{"formula": "HgBeS2", "sg": "#122", "case": "antisite S on the Hg sublattice, in the growth environment that most promotes this defect", "xc": "r²SCAN with HSE06 band edges", "E_form (EF at midgap) [eV]": 1.66}
{"formula": "MgCdSi2As4", "sg": "#82", "case": "antisite Cd on the Mg sublattice, in the growth environment that most promotes this defect", "xc": "r²SCAN with HSE06 band edges", "E_form (EF at midgap) [eV]": 0.03}
{"formula": "Ge3SeS2", "sg": "#11", "case": "antisite S on the Ge sublattice, Wyckoff site 2e at 0.34, 0.25, 0.83, growth conditions giving the lowest defect formation energy", "xc": "r²SCAN+rVV10 with HSE06 band edges", "remark": "further charges may be stable", "E_form (EF at midgap) [eV]": 1.23}
{"formula": "Cu2MgSnS4", "sg": "#121", "case": "Al at the Sn position, in the growth environment that most promotes this defect", "xc": "r²SCAN with HSE06 band edges", "E_form (EF at midgap) [eV]": 0.38}
{"formula": "AgIr(SO4)2", "sg": "#12", "case": "F at the O position, 4i site at (0.29, 0, 0.89), under the growth conditions most favorable for the defect", "xc": "r²SCAN with HSE06 band edges", "E_form (EF at midgap) [eV]": 1.42}
{"formula": "Ca5SeS4", "sg": "#12", "case": "Se monovacancy, in the growth environment that most promotes this defect", "xc": "r²SCAN with HSE06 band edges", "remark": "further charges may be stable", "E_form (EF at midgap) [eV]": -0.62}
{"formula": "Ga2TeSe2", "sg": "#109", "case": "native Se interstitial, in the growth environment that most promotes this defect", "xc": "r²SCAN+rVV10 with HSE06 band edges", "remark": "further charges may be stable", "E_form (EF at midgap) [eV]": 1.04}
{"formula": "AgBiSCl2", "sg": "Cmcm", "case": "Cl vacancy, in the growth that favours it most", "xc": "r²SCAN with HSE06 band edges", "remark": "further charges may be stable", "E_form (EF at midgap) [eV]": 0.26}
{"formula": "PdSe2", "sg": "#14", "case": "H interstitial, in the growth environment that most promotes this defect", "xc": "r²SCAN+rVV10 with HSE06 band edges", "remark": "further charges may be stable", "E_form (EF at midgap) [eV]": 1.45}
{"formula": "Zn3Te2Se", "sg": "#9", "case": "H interstitial, in the growth environment that most promotes this defect", "xc": "r²SCAN+rVV10 with HSE06 band edges", "E_form (EF at midgap) [eV]": 2.21}
{"formula": "orthorhombic Ta3N5", "case": "Sn at the Ta position, 8f position, fractional coordinates 0, 0.13, 0.56, with the compound's decomposition products as reservoirs", "xc": "r²SCAN with HSE06 band edges", "E_form (EF at midgap) [eV]": 3.58}
{"formula": "La2GeI2", "sg": "R-3m", "case": "V on La's site, in the growth that favours it most", "xc": "r²SCAN+rVV10 with HSE06 band edges", "remark": "further charges may be stable", "E_form (EF at midgap) [eV]": 2.35}